Simulation summary

compound; space group; system; theory; remark; V/N [A^3/atom]
LiVO2; I41/amd; +1.2% uniaxial strain along [110]; MACE-MPA-0 (machine-learned potential); -; 9.6
Si5C3Ge2; Imm2; -; GFN1-xTB (tight binding); doubtful: it relaxed to a cell whose proportions differ from the given one's by over 8%; 15.7
Sc2YAlO6; P-6m2, #187; -; GGA-PBEsol; -; 12.1
aluminum phosphide; R-3m, #166; at 12 GPa; DFT-LDA; -; 18.4
RhAuCd4; I422, #97; -; GGA-PBEsol; -; 19.7
NaBiF2Br2; P4mm; -; GGA-PBE; -; 20.2
VTaCSi; R3m, #160; -; GGA-PBEsol; -; 12.6
ordered Mg0.5Zn0.5O; P3m1, #156; -; GGA-PBE; -; 12.3